Cs₂TlFeF₆ (Fm3̄m) was studied in PBE, where its ΔE_f equals -2.41 eV atom⁻¹.
Within MACE-MPA-0+D3(BJ) (machine-learned potential), Ga₃ScO₆ (R3̄) is found to have a ΔE_f of -2.47 eV atom⁻¹.
SnSi5Ge6 (Cm) was studied in AM05 (remark: doubtful: it includes the strain energy of another functional's geometry), where its ΔE_f equals 0.04 eV atom⁻¹.
In the lab, MgO (Fm-3m) shows a formation enthalpy of -143.84 kcal/mol (fcc, 298 K). Within PBEsol, MgO (Fm-3m) is found to have a ΔE_f of -2.82 eV atom⁻¹.